Computed values

crystal & space group & method & result \\
\hline
Sn4S3Se5 & P3m1, No. 156 & PBE+D3(BJ) & atomic volume 23.1 Å³ per atom \\
MoReS4 & P-6m2 & rev-vdW-DF2 & formation energy -0.71 eV atom⁻¹ \\